At the scalar-relativistic LDA level, a two-atom system of uncharged Ar and Cd in free space (lowest-energy electronic solution found, vs. two non-interacting atoms) (remark: not checked against measurements; the basis may hold a barely bound electron too tightly) shows an interaction energy (0.45 Å apart) of 2084.6 eV.